Computed values

Sr5Pt2CuAgSb4Cl2 (R3m) by r2SCAN+rVV10 → weighted surface energy of the Wulff shape 0.40 J/m^2, proportion of the equilibrium particle surface occupied by the dominant facet type 70 %, particle flatness (Wulff model) 4.21, elongation of the Wulff shape 1, equilibrium crystal shape (ECS) sphericity Ψ 0.65, energy of formation of a 5 nm nanocrystal -1.196 eV atom⁻¹
Ir8 Ru1 (No. 139) by r2SCAN → weighted surface energy of the Wulff shape 2.76 J/m^2, particle flatness (Wulff model) 1, elongation of the Wulff shape 1.02, equilibrium crystal shape (ECS) sphericity Ψ 0.93, energy of formation of a 5 nm nanocrystal 0.284 eV atom⁻¹
Hf2 O6 Rb1 Y1 (No. 14) by r2SCAN+rVV10 → weighted surface energy of the Wulff shape 0.61 J/m^2, proportion of the equilibrium particle surface occupied by the dominant facet type 71 %, particle flatness (Wulff model) 4.36, elongation of the Wulff shape 1.07, equilibrium crystal shape (ECS) sphericity Ψ 0.63, energy of formation of a 5 nm nanocrystal -3.454 eV atom⁻¹
Ba2 O6 Ru1 (No. 225) by r2SCAN (remark: with most of the surface rearranged) → weighted surface energy of the Wulff shape 0.29 J/m^2, particle flatness (Wulff model) 1, elongation of the Wulff shape 1, equilibrium crystal shape (ECS) sphericity Ψ 0.97, energy of formation of a 5 nm nanocrystal -1.772 eV atom⁻¹
Cd2 N8 Ti9 Zn2 (No. 164) by r2SCAN → weighted surface energy of the Wulff shape 0.95 J/m^2, proportion of the equilibrium particle surface occupied by the dominant facet type 66 %, particle flatness (Wulff model) 3.74, elongation of the Wulff shape 1, equilibrium crystal shape (ECS) sphericity Ψ 0.67, energy of formation of a 5 nm nanocrystal -1.393 eV atom⁻¹
La1 O4 V1 (No. 60) by r2SCAN → weighted surface energy of the Wulff shape 0.69 J/m^2, proportion of the equilibrium particle surface occupied by the dominant facet type 41 %, particle flatness (Wulff model) 1.12, elongation of the Wulff shape 1.06, equilibrium crystal shape (ECS) sphericity Ψ 0.89, energy of formation of a 5 nm nanocrystal -3.185 eV atom⁻¹
Ge2 Sb1 Te1 Zr2 (No. 129) by r2SCAN+rVV10 → weighted surface energy of the Wulff shape 0.58 J/m^2, proportion of the equilibrium particle surface occupied by the dominant facet type 71 %, particle flatness (Wulff model) 4.94, elongation of the Wulff shape 1, equilibrium crystal shape (ECS) sphericity Ψ 0.63, energy of formation of a 5 nm nanocrystal -0.652 eV atom⁻¹
La1 Pd2 Sr1 (No. 59) by r2SCAN → weighted surface energy of the Wulff shape 0.62 J/m^2, proportion of the equilibrium particle surface occupied by the dominant facet type 41 %, particle flatness (Wulff model) 1.67, elongation of the Wulff shape 1.03, equilibrium crystal shape (ECS) sphericity Ψ 0.86, energy of formation of a 5 nm nanocrystal -0.599 eV atom⁻¹
Cs1 Sb4 Si8 Te4 Zr8 (No. 65) by r2SCAN+rVV10 → weighted surface energy of the Wulff shape 0.65 J/m^2, proportion of the equilibrium particle surface occupied by the dominant facet type 63 %, particle flatness (Wulff model) 3.57, elongation of the Wulff shape 1.04, equilibrium crystal shape (ECS) sphericity Ψ 0.71, energy of formation of a 5 nm nanocrystal -0.673 eV atom⁻¹
Cs1 Ge4 Ir4 Y1 (No. 123) by r2SCAN+rVV10 → weighted surface energy of the Wulff shape 0.91 J/m^2, proportion of the equilibrium particle surface occupied by the dominant facet type 52 %, particle flatness (Wulff model) 2.61, elongation of the Wulff shape 1, equilibrium crystal shape (ECS) sphericity Ψ 0.80, energy of formation of a 5 nm nanocrystal -0.388 eV atom⁻¹
Ba4 F2 Fe3 Ga1 La2 O12 (No. 51) by r2SCAN+U → weighted surface energy of the Wulff shape 0.60 J/m^2, proportion of the equilibrium particle surface occupied by the dominant facet type 58 %, particle flatness (Wulff model) 3.02, elongation of the Wulff shape 1.02, energy of formation of a 5 nm nanocrystal -2.808 eV atom⁻¹
Hf (No. 213) by r2SCAN → weighted surface energy of the Wulff shape 1.86 J/m^2, particle flatness (Wulff model) 1, elongation of the Wulff shape 1, equilibrium crystal shape (ECS) sphericity Ψ 0.99, energy of formation of a 5 nm nanocrystal 0.464 eV atom⁻¹
Cs1 Ir3 O6 (No. 162) by r2SCAN → weighted surface energy of the Wulff shape 0.56 J/m^2, particle flatness (Wulff model) 2.94, elongation of the Wulff shape 1, equilibrium crystal shape (ECS) sphericity Ψ 0.78, energy of formation of a 5 nm nanocrystal -0.850 eV atom⁻¹
Br3 Lu1 Tb1 (No. 12) by r2SCAN+rVV10 → weighted surface energy of the Wulff shape 0.21 J/m^2, proportion of the equilibrium particle surface occupied by the dominant facet type 37 %, particle flatness (Wulff model) 1.19, elongation of the Wulff shape 4.59, equilibrium crystal shape (ECS) sphericity Ψ 0.71, energy of formation of a 5 nm nanocrystal -1.625 eV atom⁻¹
Ca1 Cu1 Sb1 (No. 129) by r2SCAN+rVV10 → weighted surface energy of the Wulff shape 0.74 J/m^2, particle flatness (Wulff model) 1.38, elongation of the Wulff shape 1, equilibrium crystal shape (ECS) sphericity Ψ 0.90, energy of formation of a 5 nm nanocrystal -0.595 eV atom⁻¹
La4 O20 Pb4 Th5 (No. 63) by r2SCAN → weighted surface energy of the Wulff shape 0.45 J/m^2, proportion of the equilibrium particle surface occupied by the dominant facet type 72 %, particle flatness (Wulff model) 1.05, elongation of the Wulff shape 2.19, equilibrium crystal shape (ECS) sphericity Ψ 0.81, energy of formation of a 5 nm nanocrystal -3.161 eV atom⁻¹
CsSe4S5 (P-1) by r2SCAN+rVV10 → weighted surface energy of the Wulff shape 0.22 J/m^2, proportion of the equilibrium particle surface occupied by the dominant facet type 28 %, particle flatness (Wulff model) 1.2, elongation of the Wulff shape 1.35, equilibrium crystal shape (ECS) sphericity Ψ 0.84, energy of formation of a 5 nm nanocrystal -0.173 eV atom⁻¹
stibnite-type Bi2S3 by r2SCAN+D4 → weighted surface energy of the Wulff shape 0.36 J/m^2, proportion of the equilibrium particle surface occupied by the dominant facet type 33 %, particle flatness (Wulff model) 1.26, elongation of the Wulff shape 1.41, equilibrium crystal shape (ECS) sphericity Ψ 0.87, energy of formation of a 5 nm nanocrystal -0.374 eV atom⁻¹
Li4Mn11O24 (C2/m) by r2SCAN+U → weighted surface energy of the Wulff shape 0.58 J/m^2, proportion of the equilibrium particle surface occupied by the dominant facet type 70 %, particle flatness (Wulff model) 5, elongation of the Wulff shape 1.02, equilibrium crystal shape (ECS) sphericity Ψ 0.61, energy of formation of a 5 nm nanocrystal -1.854 eV atom⁻¹
O16 Rb1 Sr2 Th2 Ti4 V1 (No. 14) by r2SCAN → weighted surface energy of the Wulff shape 0.58 J/m^2, proportion of the equilibrium particle surface occupied by the dominant facet type 67 %, particle flatness (Wulff model) 3.6, elongation of the Wulff shape 1.04, equilibrium crystal shape (ECS) sphericity Ψ 0.67, energy of formation of a 5 nm nanocrystal -3.315 eV atom⁻¹
Be1 S6 Si2 Sr1 (No. 140) by r2SCAN+rVV10 → weighted surface energy of the Wulff shape 0.42 J/m^2, proportion of the equilibrium particle surface occupied by the dominant facet type 66 %, particle flatness (Wulff model) 1, elongation of the Wulff shape 2.54, equilibrium crystal shape (ECS) sphericity Ψ 0.80, energy of formation of a 5 nm nanocrystal -1.140 eV atom⁻¹
L12-ordered Pt3Cu by r2SCAN → weighted surface energy of the Wulff shape 1.78 J/m^2, proportion of the equilibrium particle surface occupied by the dominant facet type 57 %, particle flatness (Wulff model) 1, elongation of the Wulff shape 1, equilibrium crystal shape (ECS) sphericity Ψ 0.93, energy of formation of a 5 nm nanocrystal 0.068 eV atom⁻¹
Be8 Se9 (No. 15) by r2SCAN+rVV10 → weighted surface energy of the Wulff shape 0.36 J/m^2, proportion of the equilibrium particle surface occupied by the dominant facet type 65 %, particle flatness (Wulff model) 3.75, elongation of the Wulff shape 1, energy of formation of a 5 nm nanocrystal -0.764 eV atom⁻¹
K2 S3 Sn1 (No. 2) by PBEsol → weighted surface energy of the Wulff shape 0.16 J/m^2, proportion of the equilibrium particle surface occupied by the dominant facet type 19 %, particle flatness (Wulff model) 1.34, elongation of the Wulff shape 1.31, equilibrium crystal shape (ECS) sphericity Ψ 0.87, energy of formation of a 5 nm nanocrystal -0.886 eV atom⁻¹
Hf1 O6 Th2 (No. 71) by r2SCAN+rVV10 → weighted surface energy of the Wulff shape 1.08 J/m^2, proportion of the equilibrium particle surface occupied by the dominant facet type 55 %, particle flatness (Wulff model) 1.06, elongation of the Wulff shape 1.08, equilibrium crystal shape (ECS) sphericity Ψ 0.84, energy of formation of a 5 nm nanocrystal -3.884 eV atom⁻¹
Ca1 O3 V1 (No. 167) by PBEsol → weighted surface energy of the Wulff shape 1.21 J/m^2, elongation of the Wulff shape 1, energy of formation of a 5 nm nanocrystal -2.745 eV atom⁻¹
Hf1 O16 Ti7 (No. 111) by r2SCAN → weighted surface energy of the Wulff shape 0.84 J/m^2, particle flatness (Wulff model) 1, elongation of the Wulff shape 1.27, equilibrium crystal shape (ECS) sphericity Ψ 0.88, energy of formation of a 5 nm nanocrystal -3.288 eV atom⁻¹
C4 Sc1 Zr3 (No. 221) by r2SCAN → weighted surface energy of the Wulff shape 1.70 J/m^2, proportion of the equilibrium particle surface occupied by the dominant facet type 100 %, particle flatness (Wulff model) 1, elongation of the Wulff shape 1, equilibrium crystal shape (ECS) sphericity Ψ 0.81, energy of formation of a 5 nm nanocrystal -0.641 eV atom⁻¹
KGdHfO4 (P-421m) by r2SCAN → weighted surface energy of the Wulff shape 0.60 J/m^2, proportion of the equilibrium particle surface occupied by the dominant facet type 63 %, particle flatness (Wulff model) 3.47, elongation of the Wulff shape 1, equilibrium crystal shape (ECS) sphericity Ψ 0.71, energy of formation of a 5 nm nanocrystal -3.242 eV atom⁻¹
Cd5 Ti2 V5 W2 (No. 123) by r2SCAN → weighted surface energy of the Wulff shape 1.09 J/m^2, proportion of the equilibrium particle surface occupied by the dominant facet type 56 %, particle flatness (Wulff model) 2.49, elongation of the Wulff shape 1, equilibrium crystal shape (ECS) sphericity Ψ 0.78, energy of formation of a 5 nm nanocrystal 0.166 eV atom⁻¹
Bi3 Ga5 O12 (No. 230) by r2SCAN (remark: with most of the surface rearranged) → weighted surface energy of the Wulff shape 1.03 J/m^2, particle flatness (Wulff model) 1, elongation of the Wulff shape 1, equilibrium crystal shape (ECS) sphericity Ψ 0.95, energy of formation of a 5 nm nanocrystal -1.681 eV atom⁻¹
Ba2 Nb4 O7 (No. 139) by r2SCAN → weighted surface energy of the Wulff shape 0.94 J/m^2, proportion of the equilibrium particle surface occupied by the dominant facet type 51 %, particle flatness (Wulff model) 1.93, elongation of the Wulff shape 1, equilibrium crystal shape (ECS) sphericity Ψ 0.80, energy of formation of a 5 nm nanocrystal -2.566 eV atom⁻¹